{"formula": "ThRhSn", "sg": "P-62m", "xc": "isotropic Eliashberg theory in r2SCAN", "superconducting temperature by isotropic Eliashberg theory in r2SCAN [K]": 0.0}